Calculated properties

Cu3TiF8 [P1] was studied in r2SCAN+U, where its average QTAIM atomic volume of Cu equals 12.7 Å^3, its average QTAIM atomic volume of Ti equals 6.5 Å^3 and its average QTAIM atomic volume of F equals 13.7 Å^3.
Ta3GeB [Cmcm] was studied in r2SCAN, where its imaginary part of the interband dielectric function at 0.5 eV equals 56, its imaginary part of the interband dielectric function at 0.75 eV equals 44, its imaginary part of the interband dielectric function at 1 eV equals 38, its imaginary part of the interband dielectric function at 1.25 eV equals 35, its imaginary part of the interband dielectric function at 1.5 eV equals 30 and its imaginary part of the interband dielectric function at 2 eV equals 20.
When Na2TiF6 (hexagonal, P-3m1) is measured, the density is 2.78 g/cm³. Within r2SCAN, Na2TiF6 [P321] is found to have a shear modulus G of 14.0 GPa, an E of 37.2 GPa, a negative ratio of transverse to axial strain of 0.32, a calculated density of 2.80 g/cc, a bulk modulus of elasticity of 34.5 GPa and an elastic anisotropy (universal index) of 0.43.
Within r2SCAN, LaY2Ru2 [P4/mbm] is found to have an ε′(633 nm) of 0.79 and an ε_2 at 633 nm of 26.
Y3Mg3Ir2Ag [P-62m] was studied in r2SCAN, where its imaginary part of the interband dielectric function at 3 eV equals 11 and its imaginary part of the interband dielectric function at 5 eV equals 4.3.
GdNi4Si [Cmmm] was studied in r2SCAN, where its electron occupation of the 5d subshell per gadolinium atom equals 2.4, its centroid of the occupied Gd 5d PDOS (E_F = 0) equals -2.98 eV, its electron occupation of the 4f subshell per gadolinium atom equals 7.1, its centroid of the occupied Gd 4f PDOS (E_F = 0) equals -4.72 eV, its electron occupation of the 3d subshell per nickel atom equals 8.9 and its centroid of the occupied Ni 3d PDOS (E_F = 0) equals -2.04 eV.
Within r2SCAN, CuSe2 [Pnnm] is found to have a 3d-projected local density of states at the Fermi level per eV per copper atom of 0.38 and a 4p-projected local density of states at the Fermi level per eV per selenium atom of 0.48.
Tl9InTe6 [I4/m] was studied in r2SCAN+rVV10, where its electronic density of states N(E_F) with SO coupling equals 0.03 per eV per atom.
Within r2SCAN, Mn [Cmcm] is found to have a density of states at the Fermi level of 0.72 per eV per atom.
Within r2SCAN, Mg5Ga5Sn [P-6m2] is found to have an average Mg Bader charge of 1.45 e, an average Ga Bader charge of -0.96 e and an average Sn Bader charge of -2.41 e.
Within r2SCAN, Y3Rh2Sn4 [C2/m] is found to have an electron occupation of the 4d subshell per yttrium atom of 2.1, a centroid of the occupied Y 4d PDOS (E_F = 0) of -2.23 eV, an electron occupation of the 4d subshell per rhodium atom of 8.4, a centroid of the occupied Rh 4d PDOS (E_F = 0) of -2.51 eV, an electron occupation of the 5s subshell per tin atom of 1.3 and a centroid of the occupied Sn 5s PDOS (E_F = 0) of -7.82 eV.
Within r2SCAN, LiYb2InGe2 [Pnma] is found to have an electron occupation of the 5d subshell per ytterbium atom of 1.8, a centroid of the occupied Yb 5d PDOS (E_F = 0) of -3.88 eV, an electron occupation of the 4f subshell per ytterbium atom of 13.8, a centroid of the occupied Yb 4f PDOS (E_F = 0) of -0.33 eV, an electron occupation of the 5s subshell per indium atom of 0.9 and a centroid of the occupied In 5s PDOS (E_F = 0) of -6.81 eV.
NaBaAg2Te4 [I4mm] was studied in r2SCAN+rVV10, where its ΔE_f equals -0.80 eV/atom.
Within r2SCAN+rVV10, Cr2Te2Se [R-3m] is found to have an unsigned on-site spin magnetic moment (Cr, w/ SOC) of 3.17 μ_B and an unsigned on-site spin magnetic moment (Te, w/ SOC) of 0.22 μ_B.
Within r2SCAN, Y2Sc2CBi2 [I4/mmm] is found to have a density of states at the Fermi level of 0.52 per eV per atom.
Ti2Cu2GeSiAs2 [P-4m2] was studied in r2SCAN, where its (ρλ)_max (worst transport axis) equals 49.3 ×10⁻¹⁶ Ω m².
Ba2Pd2In [C2/c] was studied in r2SCAN, where its electron occupation of the 5p subshell per barium atom equals 6.0, its centroid of the occupied Ba 5p PDOS (E_F = 0) equals -13.96 eV, its electron occupation of the 4d subshell per palladium atom equals 9.5, its centroid of the occupied Pd 4d PDOS (E_F = 0) equals -2.76 eV, its electron occupation of the 5s subshell per indium atom equals 1.5 and its centroid of the occupied In 5s PDOS (E_F = 0) equals -5.41 eV.
NaMn2Mo2O10H3 [C2/m] was studied in r2SCAN+U, where its Mn quadrupolar coupling magnitude equals 21.4 MHz, its highest ν_NQR(Mn) equals 6.03 MHz, its V_zz at the Mo nucleus equals -3.48 ×10²¹ V/m², its Mo-site field-gradient asymmetry parameter equals 0.65, its Mo quadrupolar coupling magnitude equals 1.85 MHz and its highest ν_NQR(Mo) equals 0.519 MHz.
KSr2NpCl8 [P2/m] was studied in r2SCAN+U, where its mean energy of the filled chlorine 3p states measured from the valence band edge equals -2.89 eV.
Li4SeS [P4/mmm] was studied in HSE06, where its theoretical lowest direct bandgap equals 3.98 eV and its bandgap calculated with spin–orbit coupling (SOC) equals 3.77 eV.
Ra2PbF6 [Immm] was studied in r2SCAN shifted to the HSE06 gap, where its long-wavelength limit of the optical refractive index n_∞ equals 1.62, its electronic dielectric constant equals 2.61, its refractive index at 589 nm equals 1.63, its Δn(λ → ∞) equals 0.001, its birefringence at 589 nm equals 0.001 and its Abbe number V_d equals 56.
Within r2SCAN, MgP4 [P41212] is found to have a ΔE_f of -0.40 eV/atom.
Within r2SCAN, Sr3Rh2P [R-3c] is found to have a (ρλ)_max (worst transport axis) of 124 ×10⁻¹⁶ Ω m².
TiTaMo [P3m1] was studied in r2SCAN, where its electron occupation of the 3d subshell per titanium atom equals 2.8, its centroid of the occupied Ti 3d PDOS (E_F = 0) equals -1.51 eV, its electron occupation of the 5d subshell per tantalum atom equals 4.0, its centroid of the occupied Ta 5d PDOS (E_F = 0) equals -1.91 eV, its electron occupation of the 4d subshell per molybdenum atom equals 5.4 and its centroid of the occupied Mo 4d PDOS (E_F = 0) equals -1.94 eV.
Within r2SCAN, Ta [P63/mmc] is found to have a first-neighbor distance r(Ta–Ta) of 2.66 Å.
ZrTaRu2 [Fm-3m] was studied in r2SCAN, where its 4d-projected local density of states at the Fermi level per eV per zirconium atom equals 0.46, its 5d-projected local density of states at the Fermi level per eV per tantalum atom equals 0.73 and its 4d-projected local density of states at the Fermi level per eV per ruthenium atom equals 0.78.
Within r2SCAN, LiCaPdF6 [P42nm] is found to have a ΔE to next VB (same spin) of 0.00 eV and a ΔE to VB top of opposite spin of 1.00 eV.
NaAl(SO4)2 [C2/m] was studied in r2SCAN, where its Al quadrupolar coupling magnitude equals 2.73 MHz, its highest ν_NQR(Al) equals 0.751 MHz, its V_zz at the S nucleus equals -3.40 ×10²¹ V/m², its S-site field-gradient asymmetry parameter equals 0.28, its S quadrupolar coupling magnitude equals 5.70 MHz and its highest ν_NQR(S) equals 2.89 MHz.
Within r2SCAN, EuCu4P3 [P4/mmm] is found to have an average interband ε₂ between 800 and 2500 nm of 17.
Hf2ZrN2 [R-3m] was studied in r2SCAN, where its imaginary part of the interband dielectric function at 3 eV equals 8.8 and its imaginary part of the interband dielectric function at 5 eV equals 5.1.
Y12Rh6Bi [Im-3] was studied in r2SCAN, where its bandgap calculated with spin–orbit coupling (SOC) equals 0.00 eV.
Within r2SCAN+rVV10, Tl3Mg2PaTe6 [C2/m] is found to have an electron occupation of the 6s subshell per thallium atom of 1.9, a mean energy of the filled thallium 6s states measured from the valence band edge of -4.91 eV, an electron occupation of the 6p subshell per thallium atom of 1.1, an electron occupation of the 6d subshell per protactinium atom of 2.8, an electron occupation of the 5f subshell per protactinium atom of 1.7 and a mean energy of the filled protactinium 5f states measured from the valence band edge of -1.18 eV.